First-principles data

Substitutional Cr on the Mg site in rocksalt magnesia (charge +1, 3 unpaired electrons, no free-carrier scattering) was studied in r2SCAN + T-matrix and Boltzmann transport (remark: this method missed its lab check on dopants that give free carriers; the defect's scattering is probably a little low; leaves out scattering by the defect's spin or reorientation), where its 300 K lattice thermal conductivity at a defect density of 1E17 cm-3 equals 53.8 W/m·K, its lattice thermal conductivity κ_L (300 K, 1e18 defects/cm³) equals 53.7 W/m·K, its κ_lat(300 K) at a defect concentration of 1×10¹⁹ cm⁻³ equals 53.2 W/m·K, its phononic thermal conductivity at 300 K with 1 × 10²⁰ defects per cubic centimeter equals 48.8 W/m·K and its k_L (300 K, defect conc. 1e21 cm⁻³) equals 32.5 W/m·K.

Within transition-state theory on rev-vdW-DF2//r2SCAN+rVV10, the reaction MoOCl4 → MoOCl3* + Cl* at a full inhibitor layer of (dimethylamino)trimethylsilane (bound by SiMe3(NMe2) → SiC5H14N* + ½ H2; 2.0 per nm²) on bare (110) face of tungsten (1.48 nm² cell, gas at 10 Pa) (remark: not checked against measurements; other bonds change too; the inhibitors move aside, over an unknown barrier; with estimated vibrations) is found to have a log10 k_r (reverse reaction, k_r in s⁻¹) at 400 °C of 8.3.

Within CCSD(T)//ωB97X-D3(BJ), the gas-phase ion-pair formation e⁻ + AsH2(CF3) → AsH2⁺ + CF3⁻ + e⁻ (remark: not checked against measurements) is found to have a thermochemical onset at 0 K of 10.28 eV.

Within transition-state theory on RPBE//r2SCAN+rVV10, the reaction O-H* + BCl3 → O-BCl2* + HCl (first ligand exchange) on SiO2(101) surface (α-cristobalite) bearing 4.9 OH/nm² as single silanols (1.63 nm² cell) (remark: r2SCAN+rVV10 missed its lab check on barriers; a lower path may exist; other bonds change too) is found to have a decadic logarithm of the rate per available site in 1/s, from the gas phase over the barrier, at 1 Torr and 100 °C of -10.0, a decadic logarithm of the rate per available site in 1/s, from the gas phase over the barrier, at 1 Torr and 200 °C of -7.9, a decadic logarithm of the rate per available site in 1/s, from the gas phase over the barrier, at 1 Torr and 300 °C of -6.4 and a decadic logarithm of the rate per available site in 1/s, from the gas phase over the barrier, at 1 Torr and 400 °C of -5.4.

Within r2SCAN+rVV10, B2H6 adsorbed on the clean NiAl(110) surface (coverage 1.08 per nm², reacted: split into B2H5 (on Al and Ni) and H (on Ni), 2 B-H bonds opened) (remark: this method missed its lab check; other products may be lower) is found to have a reactive adsorption energy from the gas (negative if exothermic) of -1.61 eV.

The reaction CH3* + H* → CH4(g) (recombinative desorption) at the two atoms of the upper terrace's last dimer (Si-CH3 and Ge-H) on otherwise H-covered Si(001)-2×1 with rebonded SB steps (4.73 nm² cell) was studied in HSE06-D3(BJ)//r2SCAN+rVV10 with a ωB97M-V cluster correction (remark: r2SCAN+rVV10 missed its lab check on barriers), where its activation energy barrier (E_a) equals 2.80 eV and its reverse barrier from the adsorbed products equals 1.30 eV.

Within DFT (PBEsol), perovskite SrTiO3:Bi,Li (1 Bi_Sr + 1 Li_Sr per 4 f.u.) (lowest arrangement found, stress-free, space group Pm, pseudocubic axes a ≤ b ≤ c) (remark: the same calculation in PBEsol on the r2SCAN+rVV10 structure missed its lab check) is found to have a high-frequency dielectric constant along a of 6.20, an ε_∞ along b of 6.20 and a high-frequency relative permittivity parallel to the c axis of 5.81.

gaseous GeH3(SMe)⁻ (doublet, anion of: (methanethiolato)germane) was studied in ωB97X-D3(BJ) (remark: the ion is at best metastable), where its maximum integrated Hirshfeld spin density on one terminal H atom directly bound to the central Ge equals 0.14 and its Hirshfeld spin population on the methanethiolato ligand equals 0.34.

Within a collision-limit estimate on PBE0-D3(BJ), the gas-phase reaction MoBr5 → MoBr4 + Br (remark: not checked against measurements) is found to have a log₁₀ of the upper-bound high-pressure-limit rate coefficient in s⁻¹ at 200 °C of 2.5, a log₁₀ of the upper-bound high-pressure-limit rate coefficient in s⁻¹ at 300 °C of 4.8 and a log₁₀ of the upper-bound high-pressure-limit rate coefficient in s⁻¹ at 400 °C of 6.3.

gaseous MoCl3(NCMe)⁻ (quintet, anion of: (acetonitrile)trichloromolybdenum) was studied in ωB97X-D3(BJ), where its Hirshfeld charge q(Mo) equals 0.27 e, its least positive chlorine partial atomic charge (Hirshfeld) equals -0.46 e, its most positive Hirshfeld charge on a single Cl atom equals -0.44 e, its Hirshfeld charge on the acetonitrile ligand equals 0.10 e, its Hirshfeld spin population on the Mo atom equals 3.45 and its spin population (Hirshfeld) of each chlorine atom equals 0.12.

Ru(Me-amd)2(CO) adsorbed on Ru(10-15) (Me-amd: N,N'-dimethylacetamidinate) was studied in rev-vdW-DF2 (remark: some starts fell apart, so it may be short-lived), where its nearest-neighbour distance from adsorbate Ru to surface Ru equals 2.59 angstrom, its nearest-neighbour N_ads–Ru_surf distance equals 2.08 angstrom, its nearest-neighbour C_ads–Ru_surf distance equals 2.05 angstrom, its maximum C-N bond length within the adsorbate equals 1.49 angstrom, its maximum C–C bond distance in the adsorbate equals 1.51 angstrom and its maximum Ru-N bond length within the adsorbate equals 2.31 angstrom.

the reaction Mo(CH2CHCH2)Cp(CO)* → Mo(CH2CHCH2)(Cp)* + CO* on Mo(111) was studied in harmonic transition-state theory on rev-vdW-DF2 (remark: this method missed its lab check on barriers; a lower minimum than the products' lies just after the saddle), where its log10 of the site-normalized backward rate constant in s⁻¹ at unit coverages, 300 °C equals 9.8.

Substitutional O on the P site neighboring an interstitial H atom in zincblende gallium(III) phosphide (No. 216) (in its lowest form at each charge) was studied in hybrid DFT (HSE06) (remark: not checked against measurements), where its change in defect formation energy at -1.5% volumetric strain under hydrostatic deformation, charge state +2, Fermi level at the VBM equals 80 meV, its change in defect formation energy at +1.5% volumetric strain under hydrostatic deformation, charge state +2, Fermi level at the VBM equals -82 meV, its formation energy shift for q = +2 at E_F = E_V under -2% in-plane biaxial strain on (001), energetically preferred orientation equals 149 meV, its formation energy shift for q = +2 at E_F = E_V under +2% in-plane biaxial strain on (001), energetically preferred orientation equals 72 meV, its strain-induced shift in formation energy for the lowest-energy defect orientation, uniaxial stress along [110], -1% strain, q = +2, E_F = E_VBM equals 90 meV and its strain-induced shift in formation energy for the lowest-energy defect orientation, uniaxial stress along [110], +1% strain, q = +2, E_F = E_VBM equals 19 meV.

An O atom (bonded to 5 Ti at 2.06 to 2.27 Å; 0.1 Å from the defect's centre; in the electrode's outer plane) at an N vacancy (in the electrode's outer plane) in a stack of TiN(001)/amorphous Al2O3/TiN(001) with an excess of 5.2 O atoms nm⁻² was studied in LAK ΔSCF on r2SCAN geometries (remark: atoms' shifts narrowly missed their lab check; one small model of the interface; the stack has a lower, rebuilt form; includes a wider rearrangement of the stack; atoms move off their sites; the oxide's binding energies are probably too high), where its XPS binding energy of O 1s with respect to the Fermi level, calibrated to a single experimental line equals 530.64 eV.

Within DFT (LDA), Sc+Ta co-substituted ZrO2 with the tetragonal P42/nmc structure (cation-site fractions: 6.25% Sc, 6.25% Ta) (stress-free, one quasi-random Zr28Sc2Ta2O64 cell) (remark: the same calculation in r2SCAN+rVV10 missed its lab check) is found to have an energy relative to the polar orthorhombic Pca2_1 phase of 20.9 meV per formula unit.

B trapped at a vacancy of Ru in ruthenium monoaluminide (No. 221) was studied in r2SCAN+rVV10 on rescaled r2SCAN geometries (remark: not checked against measurements), where its log₁₀ c_v for 50% B trapping at 100 °C (c_v in vacancies per host atom) equals -15.4, its log₁₀ c_v for 50% B trapping at 400 °C (c_v in vacancies per host atom) equals -9.4 and its log₁₀ c_v for 50% B trapping at 800 °C (c_v in vacancies per host atom) equals -6.6.

4L WS2 with the stacking sequence AbA/BcB/CaC/AcA (sites lettered from the bottom, anions in capitals) was studied in DFT (LDA) (remark: not checked against measurements; the LDA lacks long-range dispersion), where its interlayer binding energy per unit area per interface equals 12.30 meV/Å^2.

Within r2SCAN-D4//ωB97X-D3(BJ), gaseous AsH2(tBu) (name: (tert-butyl)arsine) is found to have an adiabatic ionisation energy of 8.39 eV.

Within rev-vdW-DF2, Mo((CH3)3CNH2)(NH2) adsorbed on Mo/N-terminated β-Mo2N(001) (remark: this method missed its lab check) is found to have a formation energy w.r.t. Mo(s) + CH4(g) + NH3(g) + H2(g) of 1.50 eV.

Within optB88-vdW//rev-vdW-DF2, B–N bond scission in BN* to give B* and N* on Al-terminated γ-TiAl(110) (remark: not checked against measurements) is found to have an energy change of the surface reaction, each species adsorbed on its own of -0.20 eV.

the Cl⁻ + GeCl2(NC4H8) dissociation channel of isolated GeCl3(NC4H8)⁻ (ligand: pyrrolidino) was studied in ωB97M-V//ωB97X-D3(BJ) (remark: not checked against measurements), where its energy change on dissociation at 0 K equals 1.65 eV.

The etch step (*Si)SiHF2 → *SiH + SiF2(g) (SiF2 leaving) on Si(111):H with one H per top Si (1.15 nm² cell) was studied in rev-vdW-DF2//r2SCAN+rVV10 (remark: r2SCAN+rVV10 missed its lab check on barriers), where its forward activation energy equals 2.13 eV and its reverse barrier from the adsorbed products equals 0.85 eV.

a periodic (001) heterostructure of rutile-structured TiO2 and ZrO2 (1 and 3 cation planes in turn, stress-free, space group Cmmm, the ideal rutile cell's axes a ≤ b, single domain at 0 K and fixed strain) was studied in DFT (PBEsol) (remark: the same calculation in r2SCAN+rVV10 missed its lab check; undoped rutile TiO2 comes out much too soft), where its directionally averaged static relative permittivity ε_r equals 77.4, its static permittivity ε_⊥ perpendicular to the layers equals 91.2, its ε_s along a equals 70.5, its static ε_r along b equals 70.5 and its static permittivity parallel to the c axis equals 91.2.

Within HSE06 on r2SCAN geometries, a Ga atom (bonded to 4 O at 1.84 to 1.89 Å) (the lower in coupling of 2 such) in non-crystalline In-Ga oxide of metal composition In:Ga = 1:5 (defect-free, quenched sample 1) (remark: such values missed their lab check; a learned potential made the glass) is found to have a C_Q (e²qQ/h) of ⁷¹Ga of -3.6 MHz.

Interstitial Ti in 4H-SiC (P63mc) (4H polytype, charge 0, spin 1, about Cs symmetry, nucleus: Si with 4 C at 1.87 to 1.98 Å and 1 Ti at 2.40 Å, 2.4 Å from the atom with the most spin) was studied in PBEsol on HSE06 geometries (remark: the ground state is unsure; the isotropic part lacks core polarization), where its A_iso(²⁹Si) equals 8.27 MHz and its ²⁹Si anisotropic HFCC A_aniso (A∥ = A_iso + 2A_aniso) equals -0.84 MHz.

Within DD-RSH-CAM, an interstitial K atom in cassiterite (stannic oxide) (remark: a lower state may be missing; this method missed its lab check) is found to have a highest thermodynamically stable charge state of 1 e and a lowest stable net charge of 0.00 e.

Within LAK on r2SCAN geometries, an O atom (bonded to 1 In and 2 Ga at 1.86 to 2.10 Å) in non-crystalline In-Ga oxide of metal composition In:Ga = 1:2 (defect-free, quenched sample 1) (remark: such values missed their lab check; a learned potential made the glass) is found to have a C_Q(¹⁷O) of 5.93 MHz.

Substitutional Zr on the Al site in zincblende aluminium phosphide (No. 216) was studied in r2SCAN with HSE06 band edges + a polaron self-interaction correction (remark: less sure for a partly filled d or f shell; this method missed its lab check), where its (+/0) donor level above the valence band equals 1.70 eV and its (+/0) donor level below the conduction band equals 0.58 eV.

Si-Cl bond breaking on halogen-etched silicon with H2O as the attacking species (SiH2(SiH3)-Cl cluster, aq.) (3 further explicit waters, in pure water, associative path) was studied in ωB97M-V/C-PCM//B3LYP-D4 (remark: this method missed its lab check; rough, as its top isn't a saddle), where its Gibbs free energy barrier at 25 °C (largest rise from the reactants or any preceding minimum) equals 25.0 kJ/mol and its log10(k_Eyring/s⁻¹) per bond at 25 °C in pure water equals 8.4.

ZnEt2 adsorbed on bare Ge(100), with buckled dimers (p(2×2)) (coverage 0.78 per nm², reacted: split into ZnC2H5 (on Ge) and C2H5 (on Ge), 1 Zn-C bond opened) was studied in RPBE-D3//r2SCAN+rVV10 (remark: the same calculation in r2SCAN+rVV10 missed its lab check; other products may be lower), where its reactive adsorption energy from the gas (negative if exothermic) equals -1.89 eV.

Within DD-RSH-CAM, an interstitial Co atom in cubic strontium titanium oxide (No. 221) (remark: a lower state may be missing; this method missed its lab check on levels) is found to have a ZPL of the conduction-band-to-defect transition (initial charge state +3) of 2.62 eV, a d_FC (electron capture, initial charge state +3) of 1.60 eV, an average phonon energy for electron capture in charge state +3 of 86 meV, a HR factor S, lower limit (e⁻ capture, charge state +3) of 18.6, a configuration-coordinate crossing-point barrier for electron capture by the +3 charge state of 0.16 eV and an emission peak energy for radiative electron capture in charge state +3 of 1.02 eV.

Within ωB97M-V/SMD//B3LYP-D4, the third transition state in the aqueous cleavage of the Si-N bond of SiF-NH at a corner of the cage Si4(NH)6, whose other corners bear H (a cluster model of silicon nitride) by OH⁻ (3 further explicit waters, etchant at 1 mol/L, associative path; at this point: Si-N breaks) is found to have a Wiberg bond index of the Si–N bond to the leaving group of 0.23, an IAO charge on the central Si atom of 1.83 e and an IAO charge on the leaving N of -1.00 e.